DFT results

- LiZnPS₄ (lithium zinc thiophosphate) (No. 82), (100) surface, 11.4 Å film: HSE06@PBE ionization potential 7.0 eV